Relaxed structures from a DFT study of SiH3(NMe2) adsorbed on amorphous Ta2O5 with 4.7 OH per nm²

They can include metastable forms and reference structures, such as a clean host or a free molecule. Learned potentials proposed many of the starting structures, and made any amorphous part.

A slab (C2H21NO66SiTa24), relaxed in r2SCAN+rVV10 with the first 49 atoms held:
115
Lattice="11.1278 0 0 -0.443 11.4116 0 0 0 33" pbc="T T F"
H 3.724 9.519 5
H 2.882 7.387 5.176
O 2.842 9.295 5.318
O 2.924 6.495 5.567
H 0.595 9.244 5.573
H 1.855 0.684 6.546
O 0.745 9.534 6.479
H 6.773 5.905 6.679
O 9.882 7.999 6.74
O 7.698 6.181 6.752
O 4.599 10.291 6.785
O 2.536 0.328 7.125
O 4.84 5.154 7.054
Ta 2.679 9.712 7.248
Ta 3.183 6.081 7.387
O 7.596 0.341 7.471
O 9.711 10.951 7.577
H 5.228 4.593 7.747
O 1.61 5.16 7.701
O 10.525 2.332 7.774
O 10.202 5.142 7.752
Ta 9.133 6.652 7.841
O 3.209 7.957 7.753
Ta 5.841 0.005 8.033
O 1.934 2.64 7.963
Ta 10.502 9.309 8.037
O 4.866 1.625 8.154
Ta 9.224 1.087 8.33
Ta 0.371 3.85 8.551
O 7.918 2.576 8.663
O 1.227 9.525 8.707
Ta 3.028 1.444 8.814
O 8.508 8.423 8.819
O 3.427 10.754 8.916
O -0.254 7.551 9.128
O 3.652 5.793 9.381
O 8.093 5.995 9.474
O 5.946 4.169 9.618
O 5.814 10.594 9.649
Ta 7.89 4.029 9.814
O 9.86 3.814 9.904
O 9.649 0.663 10.041
O 5.704 8.032 9.97
O 10.435 9.963 10.014
O 1.763 1.004 10.234
O 3.557 2.826 10.165
O 1.224 3.877 10.188
Ta 7.494 7.897 10.373
O 2.809 8.551 10.393
Ta 0.812 8.428 10.538
Ta 4.334 4.612 10.554
Ta 4.379 9.49 10.584
Ta -0.216 11.405 11.222
O 1.251 6.735 11.369
O -0.066 2.022 11.542
O 7.671 9.391 11.491
O 3.819 11.23 11.48
O 7.997 3.505 11.587
Ta 1.937 2.705 11.705
O 10.268 8.093 11.734
O 1.033 10.007 11.693
O 9.984 5.426 11.95
O 5.386 5.485 11.908
Ta 10.027 3.576 11.99
O 2.93 4.582 11.958
O 7.723 6.817 11.983
H 6.011 11.346 12.203
O 4.812 9.042 12.332
O 3.528 2.265 12.691
O 9.731 11.061 12.718
O 1.581 0.879 12.767
O 0.785 3.915 12.818
Ta 3.438 0.327 13.038
Ta 1.749 5.832 12.979
O 6.586 11.346 12.978
Ta 9.679 6.973 13.062
O 3.055 7.191 13.166
Ta 8.226 10.131 13.228
Ta 6.485 5.984 13.353
O 9.43 3.168 13.753
O 0.183 6.582 13.931
O 8.712 8.46 13.94
O 2.829 10.045 13.994
O 8.355 5.692 14.104
Ta 3.97 8.537 14.126
O 5.674 7.339 14.227
O 4.806 0.735 14.341
O 6.232 4.474 14.463
H 3.266 4.67 14.759
O 2.437 5.165 14.754
Ta 8.042 3.809 14.903
O 7.795 10.813 14.953
Ta 6.519 0.358 15.06
O 7.275 2.053 15.104
H 0.677 3.383 15.067
O 5.346 9.724 15.153
H 6.046 9.147 15.485
H 0.017 1.848 15.678
H 2.992 6.831 15.677
O 3.321 7.747 15.742
C 0.639 2.71 15.92
H 1.65 2.384 16.169
H 0.471 5.954 16.391
O 8.727 4.085 16.515
H 10.158 3.672 16.845
O 6.174 0.324 16.934
N 0.051 3.416 17.096
H 5.219 11.035 17.345
Si 0.842 5.026 17.466
H 2.283 4.749 17.619
H 10.562 1.613 17.988
C -0.024 2.514 18.273
H 0.982 2.247 18.598
H 0.242 5.397 18.766
H 10.572 3.016 19.078

A slab (C2H21NO66SiTa24), relaxed in r2SCAN+rVV10 with the first 49 atoms held:
115
Lattice="11.1278 0 0 -0.443 11.4116 0 0 0 33" pbc="T T F"
H 3.724 9.519 5
H 2.882 7.387 5.176
O 2.842 9.295 5.318
O 2.924 6.495 5.567
H 0.595 9.244 5.573
H 1.855 0.684 6.546
O 0.745 9.534 6.479
H 6.773 5.905 6.679
O 9.882 7.999 6.74
O 7.698 6.181 6.752
O 4.599 10.291 6.785
O 2.536 0.328 7.125
O 4.84 5.154 7.054
Ta 2.679 9.712 7.248
Ta 3.183 6.081 7.387
O 7.596 0.341 7.471
O 9.711 10.951 7.577
H 5.228 4.593 7.747
O 1.61 5.16 7.701
O 10.525 2.332 7.774
O 10.202 5.142 7.752
Ta 9.133 6.652 7.841
O 3.209 7.957 7.753
Ta 5.841 0.005 8.033
O 1.934 2.64 7.963
Ta 10.502 9.309 8.037
O 4.866 1.625 8.154
Ta 9.224 1.087 8.33
Ta 0.371 3.85 8.551
O 7.918 2.576 8.663
O 1.227 9.525 8.707
Ta 3.028 1.444 8.814
O 8.508 8.423 8.819
O 3.427 10.754 8.916
O -0.254 7.551 9.128
O 3.652 5.793 9.381
O 8.093 5.995 9.474
O 5.946 4.169 9.618
O 5.814 10.594 9.649
Ta 7.89 4.029 9.814
O 9.86 3.814 9.904
O 9.649 0.663 10.041
O 5.704 8.032 9.97
O 10.435 9.963 10.014
O 1.763 1.004 10.234
O 3.557 2.826 10.165
O 1.224 3.877 10.188
Ta 7.494 7.897 10.373
O 2.809 8.551 10.393
Ta 0.81 8.423 10.547
Ta 4.331 4.615 10.55
Ta 4.357 9.527 10.629
Ta -0.196 11.399 11.209
O 1.245 6.766 11.428
O -0.058 2.023 11.536
O 7.673 9.383 11.505
O 8.012 3.514 11.59
O 3.759 11.16 11.626
Ta 1.959 2.687 11.705
O 10.216 8.092 11.707
O 0.998 9.966 11.719
O 5.384 5.498 11.891
Ta 10.053 3.579 11.964
O 2.941 4.575 11.959
O 9.995 5.421 11.959
O 7.719 6.794 11.99
O 4.861 8.969 12.339
H 6.041 11.356 12.291
O 1.601 0.851 12.678
O 3.529 2.274 12.746
O 9.77 11.057 12.724
O 0.803 3.904 12.827
Ta 1.784 5.82 13.011
O 6.68 11.367 13.015
Ta 9.693 6.981 13.063
Ta 3.417 0.371 13.225
O 3.155 7.084 13.213
Ta 8.28 10.107 13.222
Ta 6.526 5.923 13.313
O 9.434 3.136 13.746
O 0.18 6.637 13.912
O 8.712 8.436 13.966
O 2.94 9.984 14.022
O 8.378 5.649 14.142
Ta 4.072 8.473 14.137
O 4.988 0.724 14.333
O 6.324 4.264 14.27
O 5.738 7.221 14.28
H 0.867 2.307 14.674
H 0.313 0.635 14.779
Ta 8.067 3.765 14.87
O 2.283 5.275 14.858
O 7.922 10.808 14.967
Ta 6.644 0.305 15.104
O 5.494 9.668 15.113
C 0.915 1.396 15.272
O 7.418 2.032 15.274
H 3.206 2.886 15.334
N 2.33 0.952 15.403
H 1.612 4.875 15.419
H 6.175 9.088 15.478
H 3.009 6.848 15.748
O 3.391 7.748 15.763
H 1.001 9.895 15.927
C 3.085 2.065 16.044
H 0.493 1.608 16.263
H 4.071 1.728 16.355
Si 1.887 10.935 16.48
O 8.628 4.226 16.614
H 3.271 10.482 16.708
H 2.541 2.429 16.923
O 6.25 0.234 16.964
H 8.508 3.701 17.408
H 5.23 11.005 17.387
H 1.779 0.009 17.777

A slab (H12O66Ta24), relaxed in r2SCAN+rVV10 with the first 49 atoms held:
102
Lattice="11.1278 0 0 -0.443 11.4116 0 0 0 29" pbc="T T F"
H 3.724 9.519 5
H 2.882 7.387 5.176
O 2.842 9.295 5.318
O 2.924 6.495 5.567
H 0.595 9.244 5.573
H 1.855 0.684 6.546
O 0.745 9.534 6.479
H 6.773 5.905 6.679
O 9.882 7.999 6.74
O 7.698 6.181 6.752
O 4.599 10.291 6.785
O 2.536 0.328 7.125
O 4.84 5.154 7.054
Ta 2.679 9.712 7.248
Ta 3.183 6.081 7.387
O 7.596 0.341 7.471
O 9.711 10.951 7.577
H 5.228 4.593 7.747
O 1.61 5.16 7.701
O 10.525 2.332 7.774
O 10.202 5.142 7.752
Ta 9.133 6.652 7.841
O 3.209 7.957 7.753
Ta 5.841 0.005 8.033
O 1.934 2.64 7.963
Ta 10.502 9.309 8.037
O 4.866 1.625 8.154
Ta 9.224 1.087 8.33
Ta 0.371 3.85 8.551
O 7.918 2.576 8.663
O 1.227 9.525 8.707
Ta 3.028 1.444 8.814
O 8.508 8.423 8.819
O 3.427 10.754 8.916
O -0.254 7.551 9.128
O 3.652 5.793 9.381
O 8.093 5.995 9.474
O 5.946 4.169 9.618
O 5.814 10.594 9.649
Ta 7.89 4.029 9.814
O 9.86 3.814 9.904
O 9.649 0.663 10.041
O 5.704 8.032 9.97
O 10.435 9.963 10.014
O 1.763 1.004 10.234
O 3.557 2.826 10.165
O 1.224 3.877 10.188
Ta 7.494 7.897 10.373
O 2.809 8.551 10.393
Ta 0.806 8.421 10.545
Ta 4.328 4.613 10.551
Ta 4.38 9.482 10.592
Ta -0.209 11.401 11.221
O 1.232 6.756 11.402
O 7.654 9.389 11.496
O 3.825 11.215 11.497
O -0.056 2.023 11.551
O 8.007 3.497 11.584
Ta 1.948 2.705 11.714
O 10.218 8.095 11.706
O 1.02 9.993 11.706
O 5.369 5.532 11.881
Ta 10.042 3.583 11.977
O 2.929 4.58 11.955
O 9.964 5.425 11.97
O 7.707 6.807 11.987
H 6.013 11.386 12.22
O 4.819 9.01 12.334
O 3.551 2.255 12.673
O 9.73 11.062 12.711
O 1.598 0.871 12.761
O 0.79 3.918 12.836
Ta 1.764 5.827 13.011
O 6.597 11.378 12.989
Ta 3.448 0.329 13.05
Ta 9.674 6.996 13.066
O 3.097 7.135 13.2
Ta 8.225 10.139 13.224
Ta 6.485 5.974 13.319
O 9.404 3.174 13.752
O 0.165 6.643 13.904
O 8.687 8.468 13.944
O 2.868 10.035 13.992
O 8.337 5.685 14.146
Ta 3.993 8.519 14.145
O 6.273 4.322 14.265
O 5.681 7.284 14.26
O 4.838 0.737 14.35
O 2.345 5.275 14.817
Ta 8.014 3.794 14.858
O 7.807 10.826 14.954
Ta 6.531 0.343 15.082
O 5.392 9.713 15.131
O 7.332 2.06 15.191
H 1.849 4.631 15.329
H 6.084 9.145 15.493
H 2.976 6.864 15.758
O 3.335 7.773 15.756
O 8.534 4.221 16.616
O 6.18 0.303 16.942
H 8.438 3.681 17.405
H 5.157 11.109 17.409
